Formula; Space group; System; experiment; Method; Result
U₂N₂ICl; P4mm; -; -; r2SCAN+rVV10; "mass per unit volume 8.85 g/cm^3; formation energy ΔE_cp relative to the most competing phases 19 meV atom⁻¹; atomisation energy per atom 5.90 eV per atom; density of states at the Fermi level 0.26 per eV per atom"
NbGeSb; P4/nmm; -; -; r2SCAN; "mass per unit volume 8.31 g/cm^3; atomisation energy per atom 4.66 eV per atom; density of states at the Fermi level 0.23 per eV per atom"
LaNiGe; Pnma; -; -; r2SCAN; "mass per unit volume 7.67 g/cm^3; formation energy ΔE_cp relative to the most competing phases 60 meV atom⁻¹; atomisation energy per atom 4.86 eV per atom; density of states at the Fermi level 0.67 per eV per atom"
SiB₂O₅; P4̄2₁m; -; -; PBEsol; mass per unit volume 1.58 g/cm^3
NaMg₄V₃O₁₂; I4̄2d; -; -; r2SCAN; "mass per unit volume 3.41 g/cm^3; formation energy ΔE_cp relative to the most competing phases -24 meV atom⁻¹; atomisation energy per atom 5.60 eV per atom"
BaZnOSe; P6₃mc; -; -; r2SCAN; "mass per unit volume 5.37 g/cm^3; formation energy ΔE_cp relative to the most competing phases 38 meV atom⁻¹; atomisation energy per atom 4.19 eV per atom"
Ac₂BiAs; P4/mmm; -; -; r2SCAN; "mass per unit volume 8.19 g/cm^3; atomisation energy per atom 4.52 eV per atom"
Ba₃BN₃; P4/mmm; -; -; r2SCAN; "mass per unit volume 5.23 g/cm^3; atomisation energy per atom 4.81 eV per atom"
Na₂Cd₃Cl₈; R3̄m; -; -; r2SCAN+rVV10; "mass per unit volume 3.37 g/cm^3; formation energy ΔE_cp relative to the most competing phases 8 meV atom⁻¹; atomisation energy per atom 2.93 eV per atom"
NiTa₃S₆; P6₃22; -; -; r2SCAN; "mass per unit volume 7.61 g/cm^3; formation energy ΔE_cp relative to the most competing phases -10 meV atom⁻¹; atomisation energy per atom 5.78 eV per atom; density of states at the Fermi level 0.25 per eV per atom"
Y₂CuO₂Br₃; Pm; -; -; r2SCAN+rVV10; "mass per unit volume 5.04 g/cm^3; formation energy ΔE_cp relative to the most competing phases 65 meV atom⁻¹; atomisation energy per atom 5.34 eV per atom"
NpSn3; Pm-3m; -; -; r2SCAN; "mass per unit volume 9.60 g/cm^3; atomisation energy per atom 3.88 eV per atom; density of states at the Fermi level 0.598 per eV per atom"
Hf₄MoC₃N₂; R3̄m; -; -; r2SCAN; "mass per unit volume 12.41 g/cm^3; formation energy ΔE_cp relative to the most competing phases 44 meV atom⁻¹; atomisation energy per atom 7.59 eV per atom; density of states at the Fermi level 0.22 per eV per atom"
Co3B; Pnma; -; density = 8.13 g/cm³ (orthorhombic, theoretical density); r2SCAN; "mass per unit volume 8.43 g/cm^3; formation energy ΔE_cp relative to the most competing phases 36 meV atom⁻¹; atomisation energy per atom 5.20 eV per atom; density of states at the Fermi level 0.78 per eV per atom"
Y₂AcPd; Pnma; -; -; r2SCAN; "mass per unit volume 6.77 g/cm^3; formation energy ΔE_cp relative to the most competing phases 37 meV atom⁻¹; atomisation energy per atom 4.40 eV per atom; density of states at the Fermi level 0.90 per eV per atom"
Pb3Mg4TiO12; P1; -; -; r2SCAN+rVV10; "mass per unit volume 6.94 g/cm^3; formation energy ΔE_cp relative to the most competing phases 24 meV atom⁻¹"
Tc₂Al₂GeSi; P4mm; -; -; r2SCAN; "mass per unit volume 7.07 g/cm^3; formation energy ΔE_cp relative to the most competing phases 11 meV atom⁻¹; atomisation energy per atom 5.27 eV per atom"
Sn₂TaO₄Cl; P4/mmm; -; -; r2SCAN; "mass per unit volume 7.27 g/cm^3; atomisation energy per atom 5.28 eV per atom"
Ce₂Th₃N₆H₂; R3̄m; -; -; r2SCAN+rVV10; "mass per unit volume 8.83 g/cm^3; formation energy ΔE_cp relative to the most competing phases 37 meV atom⁻¹; atomisation energy per atom 6.29 eV per atom"
ThTe₂; Immm; no spin; -; r2SCAN+rVV10; "mass per unit volume 8.43 g/cm^3; atomisation energy per atom 5.23 eV per atom; density of states at the Fermi level 0.215 per eV per atom"
BaPtGe3; I4mm; -; -; PBE; "mass per unit volume 8.25 g/cm^3; formation energy ΔE_cp relative to the most competing phases -93 meV atom⁻¹; atomisation energy per atom 4.37 eV per atom; density of states at the Fermi level 0.32 per eV per atom"
BaCuSb; P6₃/mmc; -; -; PBE; "mass per unit volume 6.04 g/cm^3; formation energy ΔE_cp relative to the most competing phases -43 meV atom⁻¹; atomisation energy per atom 3.42 eV per atom; density of states at the Fermi level 0.09 per eV per atom"
SmRh₃B₂; P6/mmm; -; -; r2SCAN; "mass per unit volume 10.01 g/cm^3; formation energy ΔE_cp relative to the most competing phases 7 meV atom⁻¹; density of states at the Fermi level 0.38 per eV per atom"
CuGa₂PS₆; Cc; -; -; LDA; mass per unit volume 3.66 g/cm^3